Compound	Symmetry	System	Functional	Remark	Result
YTiPt$_{6}$	P4/mmm	neutral missing Pt atom ($\mathrm{v_{Pt}}$) (next to 8 Pt and 4 Ti), 32-atom supercell, elemental reference states	MS-B86bl	doubtful: it includes the strain energy of another functional's geometry	formation energy 2.5 eV
CsH$_{2}$I (100) surface	Pmmn	10.8 Å thick	DFT-HSE06	-	ionization energy 5.9 eV